DFT results

compound	case	theory	remark	result
a-TiO2 with a surface OH coverage of 4.1 per nm²	reaction O-H* + Hf(NMe2)4 → O-Hf(NMe2)3* + HNMe2 (Hf(NMe2)4 = tetrakis(dimethylamido)hafnium) at a full inhibitor layer of pyridine (bound by pyridine + H* → C5H6N*; 1.4 per nm²), less one molecule per cell,, 1.46 nm² periodic slab, gas held at 10 Pa	transition-state theory on r2SCAN+rVV10	not checked against measurements; one patch of a glass that a learned potential made; with estimated vibrations	Ea,des of the gaseous product at 250 °C (Arrhenius) 1.33 eV; log10 of the pre-exponential of the product desorption step in s⁻¹ at 250 °C 18.0; 250 °C desorption rate constant of the gaseous product, as log10(k/s⁻¹) 5.2
amorphous SiO2 with 4.1 OH per nm²	N atom (bonded to 2 C and Hf, and to Si of the surface) of intact adsorbed Hf(NEtMe)4, coverage 0.69 per nm²	HSE06 ΔSCF on r2SCAN+rVV10 geometries	its lab check passed, but had no case like this; one small patch, and a learned potential made the glass; the surface is metastable, as it has a lower form; at best metastable, as a reacted form is lower	N 1s core-electron binding energy (CEBE) from the adsorbate-free substrate's vacuum level on a scale anchored to one measured line 404.56 eV
aqueous cleavage of the Si-Ge bond of Si(OSiH3)3-GeH3 (a cluster model of SiGe under its native oxide) by HF	with 3 extra explicit water molecules and 1 M etchant, via an associative route	LC-ωPBE-D3(BJ)/SMD//B3LYP-D4	this method missed its lab check; ωB97M-V's barriers for Ge and SiGe are far above those from measured etch rates	largest free energy barrier at 25 °C measured from the reactants or any preceding minimum 94.7 kJ/mol; log10 of the per-bond transition state theory rate in s⁻¹ at 25 °C in 1 M etchant -3.8
c-Si	Cu_Si, charge +1, spin 1, about C3v symmetry, nucleus: Si with 3 Si at 2.35 to 2.36 Å and 1 Cu at 2.42 Å, 2.42 Å from the atom with the most spin	PBEsol on HSE06 geometries	the ground state is unsure	site spin magnetisation (Voronoi-cell integration) 0.046 electrons
free-standing (001) slab of polar orthorhombic (Pca21) Hf0.5Zr0.5O2 with 8 cation layers	polar axis: c, ordering: alternate Hf and Zr planes, adsorbates per 26 Å²: 1 OH⁻ on positive face, 1 H⁺ on negative face	HSE06 on r2SCAN+rVV10 geometries	not checked against measurements; sensitive to the arrangement of H; the k-mesh can miss a band edge	IE (positive polar face) 7.48 eV; IE of the P⁻ face 7.09 eV; electron affinity (positive polarization face) 2.38 eV; χ (P⁻ surface) 1.99 eV; calculated band-gap energy (counting any surface states) 5.10 eV
a-InGaZnO (In:Ga:Zn = 5:1:6)	H atom (neighbours Zn at 1.68 Å (which has 3 O), In at 1.96 Å (5 O); nearest O at 2.67 and 2.70 Å) at interstitial H (charge -1; as H on metal; nearest metals Zn at 1.7 Å, In at 2.0 Å, In at 2.8 Å, In at 3.0 Å and Zn at 3.1 Å)	r2SCAN meta-GGA	such values missed their lab check, which had only other elements; a learned potential made the glass; usually not the lowest form at this charge	²H QCC (C_Q) 0.047 MHz; asymmetry ηQ of the quadrupole coupling tensor 0.47
Si vacancy near the interface of SiO2 on the (0001) and (000-1) faces of 4H-SiC	interface 2: SiO2 on C-face 4H-SiC(000-1), depth in SiC: 6.4 Å, nearest neighbors of site: 4 C	HSE06 hybrid DFT	one site in one model; a metastable level; the defect moves or rebonds away from this site; a broken-symmetry spin state; this method missed its lab check	0/-1 CTL referenced to the VBM of amorphous SiO2 4.54 eV; EC − Et (0/-1, a-SiO2) 2.93 eV
gas-phase dissociation c-C4H2F4 → C4HF4 (SMILES FC1(F)[C]=CC1(F)F) + H	parent molecule: 3,3,4,4-tetrafluorocyclobutene	ωB97M-V//ωB97X-D3(BJ)	not checked against measurements	D_0 5.01 eV